Task: estimate the r2SCAN result for orthorhombic Mn2 Pt5 Zn1 (Pbam, no. 55).
Answer: rigidity modulus 81.6 GPa, Young's modulus of elasticity 216 GPa, Poisson's coefficient ν 0.33, ρ 16.2 g/cc, modulus of hydrostatic compression 208 GPa and universal anisotropy 0.64

Task: estimate the r2SCAN result for trigonal C2 Hf3 Se2 Zr1 (P3m1, no. 156).
Answer: absorption cross section per unit volume of a small sphere in water from 400 to 700 nm 21 μm²/μm³ and absorption cross section per unit volume of a small sphere in water from 700 to 1350 nm 5.4 μm²/μm³

Q: What does r²SCAN+U give for triclinic Cu1 O14 S2 Sm2 Te2 (P-1, no. 2)?
A: The per-atom electron population of the occupied Te(5p) states is 1.9, the occupied Te 5p band center relative to the valence band maximum is -3.92 eV, the per-atom electron population of the occupied S(3p) states is 1.2, the occupied S 3p band center relative to the valence band maximum is -6.47 eV, the per-atom electron population of the occupied O(2p) states is 4.9 and the occupied O 2p band center relative to the valence band maximum is -2.82 eV.

Task: estimate the r2SCAN result for rhombohedral F7 Ge1 Rb3 (R-3m, no. 166).
Answer: conduction-band effective mass 0.58 m_0

Task: estimate the r²SCAN+rVV10 result for PbMgI4 (C2/m).
Answer: ΔH_f -0.96 eV/atom

Task: estimate the r2SCAN result for tetragonal Bi2 Cr1 Zr4 (I4/mcm, no. 140).
Answer: density of states at the Fermi level 0.18 per eV per atom

Q: What does r2SCAN give for tetragonal Hf2 Pd1 Ta2 (I4/mmm, no. 139)?
A: The ΔH_f is -0.29 eV/atom.

Q: What does HSE06 give for Y4Te3Se (R-3m)?
A: The calculated band gap E_g is 0.00 eV.